{"compound": "single Ge vacancy in the near-interface region of Al2O3 on (001)-oriented Ge", "system": "0.6 Å into the Ge from interface 1, the upper (001) face of Ge against Al2O3, at a site bonded to 2 Ge + 2 O", "method": "TASK", "remark": "one site in one model; a metastable level in HSE06; the defect moves or rebonds away from this site; its rebonding leaves an atom further out short of a bond; not converged with the cell's size; the same calculation in HSE06 missed its lab check", "thermodynamic transition level ε(-3/-4) relative to the Ge valence band maximum [eV]": 0.39}